Computed values

formula, system, theory, remark, length of the shortest tantalum–tantalum bond [Å], d_max(Ta–Ta) [Å], minimum Ta–F bond distance to the adsorbed species [Å], longest Ta–F bond length to the adsorbate [Å]
bare Ta(110), "surface Ta atom (bonded to 10 Ta, and to 2 F of the adsorbate; level with the adsorbate-free surface's top heavy atom) beside reacted ClF3 (split into Cl (on Ta) and 3 × F (on Ta)), coverage 0.81 per nm²", r2SCAN+rVV10, other products may be lower, 2.76, 3.34, 2.18, 2.20